When anticotunnite Li2O is calculated with DFT (r2SCAN), the hole effective mass mh* harmonically averaged over directions is 1.563 mₑ.